Computed values

1. MgNi₃O₄ in Pm-3m: r²SCAN+U bulk modulus B 201 GPa